r²SCAN run on B4PAsSb2 in I-42m, Sb-site Te (Te_Sb), site fraction 1/8 finished: lattice constant a = 4.959 Å, lattice constant c = 9.927 Å, mean distance from the doped site to its 4 nearest neighbours = 2.256 Å, change in volume per atom = 0.047 %
r2SCAN+rVV10 run on TaW3S3Se5 in Cm finished: lattice constant a = 26.16 Å, lattice constant b = 3.292 Å, lattice constant c = 5.701 Å